Calculated properties

DFT-r2SCAN run on Sr2Ag3In6 intermetallic (P31m, no. 157) finished: lattice constant a = 8.510 Å, lattice constant c = 4.621 Å
DFT-r2SCAN run on BaAu2Sn intermetallic (P63/mmc, no. 194) finished: lattice constant a = 4.781 Å, lattice constant c = 11.27 Å